Calculated properties

optB86b-vdW on r²SCAN geometries predicts that interstitial Ag (Ag$_\text{i}$) diffusion in hafnium diboride in P6/mmm (remark: not checked against measurements) has an energy cost of the true interstitial over the most stable form, where it replaces a host atom on its site of 3.72 eV.